DFT results

Within WC, Ge2SiN4 in Fd-3m (remark: doubtful: it includes the strain energy of another functional's geometry) is found to have an energy relative to the Imma (form 1) structure of 89.32 meV/atom.